* HfZrGe2O8 (Cm), at 10 GPa: hybrid DFT (HSE06) cell volume per atom 12 Å3/atom
* CdRh2Zr3 (Fmmm): hybrid DFT (HSE06) cell volume per atom 21 Å3/atom